Computed values

La2PdAl4Ge2 [I4/mmm, no. 139] by DFT-r2SCAN => net magnetization 0.0 Bohr magnetons per atom